DFT results

Q: What does transition-state theory on optB88-vdW//r2SCAN+rVV10 (no better than guessing on published processes) give for the initial uptake of BCl3 with no inhibitor on bare Si(100), with buckled dimers (p(2×2)) versus amorphous Si3N4 with 4.3 NH2 and 4.3 NH per nm² (precursor at 10 Pa) (remark: r2SCAN+rVV10 missed its lab check on sticking probabilities; first steps on ideal surfaces, not a film's selectivity; one patch of a glass that a learned potential made; the limits are for a further step that takes 1 s or no time; the slab has a lower form; this approach missed its lab check on selectivity; uptake on bare Si may be too high)?
A: The lower limit of log₁₀[r_uptake(bare Si)/r_uptake(Si3N4)] at 500 °C is -1.7, the lower limit of log₁₀[r_uptake(bare Si)/r_uptake(Si3N4)] at 600 °C is -3.3, the upper limit at 500 °C of log10(uptake rate on bare Si / uptake rate on Si3N4) is 0.0 and the upper limit at 600 °C of log10(uptake rate on bare Si / uptake rate on Si3N4) is 0.0.